{"formula": "Al4TeSe2S", "sg": "P3m1", "case": "+1.5% shear strain between [1-100] and [0001]", "xc": "LDA", "computed VBM–CBM gap [eV]": 0.54}